Crystal  Symmetry  Functional  ΔHf [eV/atom]
bismuth zinc titanium oxide Bi2ZnTiO6  R3  HSE  -1.80